First-principles data

compound & space group & system & functional & remark & result \\
\hline
Ti$_{8}$Zn & I4/mmm, #139 & (001) slab, 3.9 Å thin film & BEEF-vdW & doubtful: it includes the strain energy of another functional's geometry & surface energy σ 1.6 J/m² \\
SrMn2F6 & P-31m & - & PBEsol+DMFT & - & maximum long-time d-shell magnetic moment in the paramagnetic phase 4.919 Bohr magnetons; largest instantaneous d-shell magnetic moment 4.927 Bohr magnetons \\